Calculated properties

Calculations on H_O in rock salt ZnO (with 25% hydrogen) with PBE yield a calculated widest DOS gap near the Fermi level EF of 1.113 eV and a calculated gap between the highest occupied and lowest unoccupied levels of 0.000 eV. When undoped ZnO (hexagonal) is measured, the band gap is 3.2 eV (300 K, direct).
Calculations on a (11-20)-oriented surface of trigonal Ge4 Si1 Sn1 (P3m1) (4.1 Å film with H-terminated surfaces) with PBE yield a surface energy referenced to the bulk and molecular H2 of 0.248 J m-2.